Calculated properties

- isolated slab with 10 metal-atom layers built from bulk P21/c ZrO2 in the (011) orientation, clean surface: r2SCAN on r2SCAN+rVV10 geometries (remark: not checked against measurements) surface energy (mean of both faces) 1.6 J/m², energy relative to the bulk monoclinic (P21/c) phase 376.3 meV per cation, magnitude of the difference between its faces' vacuum levels 0.00 eV
- vacuum-separated HfO2 (100) slab containing 8 cation planes and constructed from the cubic structure (space group Fm-3m), both faces clean, not allowed to lower its symmetry: one-shot HSE06 on r2SCAN+rVV10 orbitals and geometries (remark: not checked against measurements; keeps its phase only while its symmetry is held) surface energy (mean of both faces) 2.5 J/m², energy relative to the bulk monoclinic (P21/c) phase 737.6 meV per cation
- isolated slab with 6 metal-atom layers built from bulk P21/c Hf0.5Zr0.5O2 in the (001) orientation, alternating Hf/Zr planes, (2×1) surface cell, no adsorbates: one-shot HSE06 on r2SCAN+rVV10 orbitals and geometries (remark: not checked against measurements) surface energy (mean of both faces) 1.5 J/m², energy relative to the bulk monoclinic (P21/c) phase 423.4 meV per cation, energy of the crystal that it was cut from relative to the bulk monoclinic (P21/c) phase 0.1 meV per cation